Calculated properties

Q: What does PET-MAD-S 1.6 (machine-learned potential) give for Cs2TeI4 (#139)?
A: The B0 is 7 GPa.

Q: What does r2SCAN give for K3TlBr4 (Pm-3m)?
A: The B0 is 17 GPa.